{"compound": "[Hg(C3H4N2)(H2O)5]²⁺ dissolved in water", "system": "distorted octahedral, singlet, ligand bound by 1 ring N, protonated at ring N; ligand, in any protonation state: imidazole", "method": "B3LYP-D4/C-PCM with no outer waters", "Hg–N(ring) bond length [angstrom]": 2.128, "shortest Hg–O(water) distance [angstrom]": 2.258, "longest Hg–O(H2O) bond [angstrom]": 2.601}